## the reaction CH2C* → CHC* + H* on Rh(111)
RPBE//rev-vdW-DF2 results
activation energy from the adsorbed reactant: 1.34 eV

## reaction Cu(dmap)2* → Cu(CH3N(CH3)CH2C(CH3)O)(dmap)* + H* on Al-terminated θ-CuAl2(001) precovered with 3.8 CH3 per nm², 1.83 nm² cell, dmap: 1-dimethylamino-2-propoxide
r²SCAN+rVV10//rev-vdW-DF2 results
remark: the same calculation in rev-vdW-DF2 missed its lab check on clean surfaces' barriers; the surface itself rearranges; the layer rearranges into a higher form than its reference, and a lower one may exist; the barrier may be too high, as the path starts above the reactants' lowest state; the search may have missed a lower arrangement of the layer
activation energy from the adsorbed reactant: 1.88 eV

## reaction AlH(N(CH3)2)* → Al(N(CH3)2)* + H* on Al-terminated RuAl(100)
RPBE//rev-vdW-DF2 results
activation energy from the adsorbed reactant: 0.96 eV

## the reaction Ru(Cp)* → Ru(cyclo[CCHCHCHCH])* + H* on Ru(10-15)
r²SCAN+rVV10//rev-vdW-DF2 results
remark: the same calculation in rev-vdW-DF2 missed its lab check; the barrier may be far too high, as the path may not begin at the reactant's lowest pose
activation energy from the adsorbed reactant: 1.01 eV

## Mo(CH$_3$)Cl* → Mo(CH$_3$)* + Cl* on Mo(321)
rev-vdW-DF2 results
remark: this method missed its lab check
activation energy from the adsorbed reactant: 0.07 eV

## the reaction CH3OH* → CH3* + OH* on Co(0001)
rev-vdW-DF2 results
remark: this method missed its lab check; the path may rise further; a lower path, on which other bonds change too, may exist; only an estimate, as no saddle converged
activation energy from the adsorbed reactant: 0.87 eV
transition-state energy relative to the gas-phase reactant: 0.30 eV

## H atom transfer from adsorbed CH$_3$C to the Si-terminated (112) surface of tetragonal WSi$_2$, leaving CH$_2$C*
RPBE//rev-vdW-DF2 results
activation energy from the adsorbed reactant: 1.34 eV

## the reaction N(CH3)2* → CH3NCH2* + H* on Si-terminated tetragonal MoSi2(112) precovered with 1.6 N(CH3)2 per nm², 1.24 nm² cell
r²SCAN+rVV10//rev-vdW-DF2 results
remark: the same calculation in rev-vdW-DF2 missed its lab check on clean surfaces' barriers
activation energy from the adsorbed reactant: 1.25 eV
E$_a$,rev (from separately adsorbed products): 0.92 eV
change in transition-state energy from the clean surface, with both energies relative to the gas: 0.21 eV